First-principles data

Compound & Space group & Functional & Largest atomic spin magnetic moment [Bohr magnetons] & experiment \\
\hline
V$_2$ZnO$_4$ & I4$_1$/a & PBE+U & 1.900 & V2ZnO4 (phase not stated): ordered moment 0.8 μB (for V, 4.2 K) \\